compound	symmetry	case	theory	energy relative to the unstrained cell [meV/atom]	mean in-plane stress, positive in tension [GPa]
KInCl3	R3	-1% biaxial strain in the (0001) plane	PET-OMAD-S (machine-learned potential)	0.423	-0.192